Simulation summary

Crystal; Case; Method; Remark; Result
Ir(CH2CHCH2)(CO)3(ads) → Ir(CH2CHCH)(CO)3(ads) + H(ads) on Ir(111) at an O precoverage of 7.4 nm⁻²; A = 1.61 nm²; harmonic transition-state theory on optB88-vdW//rev-vdW-DF2; "the same calculation in rev-vdW-DF2 missed its lab check on clean surfaces' barriers; a ligand is bound by another atom than usual; an adsorbed state may be short-lived; the barrier may be far too high, as the path may not begin at the reactant's lowest pose; may be too fast, as any rise to the separated fragments isn't counted"; "log10 of the forward rate constant in s⁻¹ (200 °C) -0.6; log10 of the forward rate constant in s⁻¹ (300 °C) 1.9; log10 of the forward rate constant in s⁻¹ (400 °C) 3.6"
Al(CH3CH(CH2)CH3)3F* → Al(CH3CH(CH2)CH3)3* + F* on the Al/Ru-terminated RuAl(110) surface; -; harmonic transition-state theory on rev-vdW-DF2; this method missed its lab check on barriers; "log10 of the forward rate constant in s⁻¹ (200 °C) 6.8; log10 of the forward rate constant in s⁻¹ (300 °C) 7.7; log10 of the forward rate constant in s⁻¹ (400 °C) 8.4; log10 of the backward rate constant in s⁻¹ (300 °C, per site at unit coverages) 5.1"
surface reaction cyclo[CH2CH2CH2CH2CH2CH2](ads) → cyclo[CH2CH2CH2CH2CH2CH](ads) + H(ads) on Rh(100); -; harmonic transition-state theory on r2SCAN+rVV10//rev-vdW-DF2; the same calculation in rev-vdW-DF2 missed its lab check on barriers; "log10 of the forward rate constant in s⁻¹ (200 °C) 9.3; log10 of the forward rate constant in s⁻¹ (300 °C) 9.9; log10 of the forward rate constant in s⁻¹ (400 °C) 10.3; log10 of the backward rate constant in s⁻¹ (300 °C, per site at unit coverages) 7.3; log10 of the reaction probability per collision from the gas (300 °C) 0.0"
HCOOH* → COOH* + H*, Ru(0001), 3.1 Me-amd nm⁻² precoverage; 1.59 nm² cell, Me-amd: N,N'-dimethylacetamidinate; harmonic transition-state theory on rev-vdW-DF2; this method missed its lab check on clean surfaces' barriers; "log10 of the forward rate constant in s⁻¹ (200 °C) 8.8; log10 of the forward rate constant in s⁻¹ (300 °C) 9.3; log10 of the forward rate constant in s⁻¹ (400 °C) 9.7; log10 of the backward rate constant in s⁻¹ (300 °C, per site at unit coverages) 2.4"